Task: estimate the ωB97M-V//ωB97X-D3(BJ) result for the gas-phase dissociative ionization e⁻ + SiMe3(OEt) → SiMe3⁺ + OEt + 2 e⁻ (remark: not checked against measurements; a structure keeps a stray imaginary mode).
Answer: thermochemical threshold energy at 0 K 11.10 eV

Task: estimate the r2SCAN-D4//ωB97X-D3(BJ) result for the gas-phase dissociative electron attachment e⁻ + Ga(GeH3)Cl2 → GaCl2 + GeH3⁻ (remark: not checked against measurements).
Answer: thermochemical threshold energy at 0 K 1.13 eV

Task: estimate the r2SCAN-D4//ωB97X-D3(BJ) result for the reaction C₅F₁₂(g) + e⁻ → CF₃CF₂CFCF₂CF₃⁻(g) + F(g) (parent molecule: perfluoropentane) (remark: not checked against measurements).
Answer: thermochemical threshold energy at 0 K 2.10 eV

Task: estimate the PBE0-D3(BJ)//ωB97X-D3(BJ) result for dissociative electron attachment to gas-phase Pd(OH) giving OH⁻ and Pd (remark: not checked against measurements).
Answer: thermochemical threshold energy at 0 K 0.73 eV

Task: estimate the B2GP-PLYP-D3(BJ)//ωB97X-D3(BJ) result for the gas-phase dissociative ionization e⁻ + MoF5(NHtBu) → MoF5⁺ + NHtBu + 2 e⁻ (remark: not checked against measurements).
Answer: thermochemical threshold energy at 0 K 12.45 eV

Q: What does r2SCAN-D4//ωB97X-D3(BJ) give for the gas-phase electron-impact dissociative ionization PtO₃ + e⁻ → O⁺ + PtO₂ + 2e⁻ (remark: not checked against measurements)?
A: The thermochemical threshold energy at 0 K is 16.80 eV.

Q: What does CCSD(T)//ωB97X-D3(BJ) give for the gas-phase dissociative electron attachment e⁻ + n-C4H10 → nPr + CH3⁻ (parent molecule: butane) (remark: not checked against measurements)?
A: The thermochemical threshold energy at 0 K is 3.70 eV.

Q: What does PBE0-D3(BJ)//ωB97X-D3(BJ) give for the gas-phase dissociative electron attachment e⁻ + NbCl5 → NbCl4⁻ + Cl (remark: not checked against measurements)?
A: The thermochemical threshold energy at 0 K is 0.34 eV.